First-principles data

formula  space group  system  method  remark  result
rhombohedral Ti2VNi3  R-3m, No. 166  -  DFT (PBEsol)  -  density of states within about 0.2 eV of the Fermi level 1.338 states/eV per atom
orthorhombic TaGe  Immm, No. 71  -  vdW-DF3-opt1  -  density of states within about 0.2 eV of the Fermi level 0.233 states/eV per atom; mean Fermi velocity 3.998 10⁵ m/s
tetragonal Fe4IrAl5  P4/mmm, No. 123  -  DFT (PBEsol)  -  density of states within about 0.2 eV of the Fermi level 0.897 states/eV per atom; spin polarisation near the Fermi level -68.40 %; largest spin moment on one atom 0.762 μB
hexagonal Cu3Bi  P6_3/mmc, No. 194  -  OFR2  -  density of states within about 0.2 eV of the Fermi level 0.315 states/eV per atom
IrRh6In  P4/mmm  +3% uniaxial strain along [001], other dimensions held  r2SCAN meta-GGA  -  density of states within about 0.2 eV of the Fermi level 0.897 states/eV per atom; energy relative to the unstrained cell 13.31 meV/atom; uniaxial stress, positive in tension 9.792 GPa
rhombohedral Sb2AsTe  R-3m, No. 166  -  r2SCAN+SOC  doubtful  density of states within about 0.2 eV of the Fermi level 0.621 states/eV per atom; mean Fermi velocity 9.524 10⁵ m/s
V2GaC MAX phase  -  biaxially strained by +2.4% in the (10-10) plane  r2SCAN meta-GGA  -  density of states within about 0.2 eV of the Fermi level 0.603 states/eV per atom; energy relative to the unstrained cell 16.44 meV/atom; mean in-plane stress, positive in tension 8.914 GPa
tetragonal Co3Al2  P4/mmm, No. 123  biaxially strained by +0.5% in the (001) plane  DFT (PBEsol)  -  density of states within about 0.2 eV of the Fermi level 0.710 states/eV per atom; spin polarisation near the Fermi level -30.73 %; largest spin moment on one atom 1.778 μB; magnetocrystalline anisotropy (positive for an easy axis) -0.014 meV/atom; magnetocrystalline anisotropy per volume (positive for an easy axis) -0.203 MJ/m³; orbital moment of the most magnetic element 0.026 μB
tetragonal Ti3Ru2Fe  P4/mmm, No. 123  pressurized to 12 GPa  OFR2  -  density of states within about 0.2 eV of the Fermi level 0.270 states/eV per atom
tetragonal Na2Sc2As2O  I4/mmm, No. 139  -  DFT (PBEsol)  -  density of states within about 0.2 eV of the Fermi level 0.104 states/eV per atom
monoclinic Ag3SbTe4  C2/m, No. 12  -  DFT (PBEsol)  -  density of states within about 0.2 eV of the Fermi level 0.402 states/eV per atom
rhombohedral Ti2CoPtSi2  R3m, No. 160  lattice parameters set to Ti2CoNiSi2 values  DFT-LDA  -  density of states within about 0.2 eV of the Fermi level 0.581 states/eV per atom
orthorhombic ScSiGe  Cmcm, No. 63  lattice parameters set to ScAlGe values  r2SCAN meta-GGA  -  density of states within about 0.2 eV of the Fermi level 0.360 states/eV per atom
trigonal Sc2AuGe3  P3m1, No. 156  -  r2SCAN meta-GGA  -  density of states within about 0.2 eV of the Fermi level 0.466 states/eV per atom
tetragonal Ti4VIn3  I4/mmm, No. 139  -  r2SCAN+SOC  -  density of states within about 0.2 eV of the Fermi level 0.573 states/eV per atom
TaNbWRu3  P4mm  -  r2SCAN meta-GGA  -  density of states within about 0.2 eV of the Fermi level 0.820 states/eV per atom
orthorhombic HfPd3Si5  Imm2, No. 44  -  mBEEF  -  density of states within about 0.2 eV of the Fermi level 0.305 states/eV per atom
cubic ScRhCoGe  F-43m, No. 216  pressurized to 15 GPa  DFT (PBEsol)  -  density of states within about 0.2 eV of the Fermi level 0.507 states/eV per atom; mean Fermi velocity 3.386 10⁵ m/s; spin polarisation near the Fermi level 35.32 %; largest spin moment on one atom 0.716 μB
cubic TiFeCo4  F-43m, No. 216  -  DFT (PBEsol)  -  density of states within about 0.2 eV of the Fermi level 1.091 states/eV per atom; spin polarisation near the Fermi level -58.25 %; largest spin moment on one atom 2.718 μB
NiAs-type BeTe  P6_3/mmc, No. 194  pressurized to 10 GPa  DFT-LDA  -  density of states within about 0.2 eV of the Fermi level 0.159 states/eV per atom; mean Fermi velocity 5.979 10⁵ m/s
hexagonal ReFeGe  P6_3/mmc, No. 194  lattice parameters set to MnFeGe values  r2SCAN meta-GGA  -  density of states within about 0.2 eV of the Fermi level 0.798 states/eV per atom; spin polarisation near the Fermi level -45.43 %; largest spin moment on one atom 2.329 μB
tetragonal TaW6Ru  P4/mmm, No. 123  -  v2-sregTM  -  density of states within about 0.2 eV of the Fermi level 0.698 states/eV per atom
trigonal Zr3TiAs4  P3m1, No. 156  pressurized to 7.5 GPa  HSE12  -  density of states within about 0.2 eV of the Fermi level 0.232 states/eV per atom
orthorhombic CuInGaTe4  P222, No. 16  -  TASK  -  density of states within about 0.2 eV of the Fermi level 0.557 states/eV per atom
FeCo4Ga3  P4/mmm  -  r2SCAN meta-GGA  -  density of states within about 0.2 eV of the Fermi level 0.295 states/eV per atom; spin polarisation near the Fermi level 42.76 %; largest spin moment on one atom 3.015 μB
rhombohedral Ag2NiAl4  R-3m, No. 166  -  LAK  -  density of states within about 0.2 eV of the Fermi level 0.274 states/eV per atom
orthorhombic Hf2PdP  Cmcm, No. 63  -  r2SCAN+D3(BJ)  -  density of states within about 0.2 eV of the Fermi level 0.577 states/eV per atom
tetragonal Ta4V5  I4/mmm, No. 139  lattice parameters set to Ta4Nb5 values  DFT (PBEsol)  -  density of states within about 0.2 eV of the Fermi level 1.852 states/eV per atom; shear modulus (Hill average) 27.81 GPa; Young's modulus (Hill average) 76.67 GPa; elastic constant C11 154.2 GPa; elastic constant C12 81.82 GPa; elastic constant C13 80.68 GPa
Co2Ni3  I4/mmm  on the lattice of Rh2Ni3  revTPSS  -  density of states within about 0.2 eV of the Fermi level 1.112 states/eV per atom; spin polarisation near the Fermi level -72.15 %; largest spin moment on one atom 1.852 μB
trigonal TiNbNi2Cu2  P-3m1, No. 164  lattice parameters set to TiNbNi2Zn2 values  DFT-LDA  -  density of states within about 0.2 eV of the Fermi level 0.972 states/eV per atom
W2Si3Ge  Amm2  +1.2% uniaxial strain along [100]  r2SCAN meta-GGA  -  density of states within about 0.2 eV of the Fermi level 0.084 states/eV per atom; energy relative to the unstrained cell 2.680 meV/atom; uniaxial stress, positive in tension 5.214 GPa
tetragonal MnCu4Zn5  P4/mmm, No. 123  -  MS-PBEl  -  density of states within about 0.2 eV of the Fermi level 0.323 states/eV per atom; spin polarisation near the Fermi level -18.20 %; largest spin moment on one atom 2.972 μB